DFT results

Ru in P63/mmc, Ti-N pair (Ti on Ru's site and interstitial N), 96-site supercell, 1.98 Å apart, sharing 4 host neighbours, N beside 5 Ru by r²SCAN -> minimum N-Ru distance 2.00 Å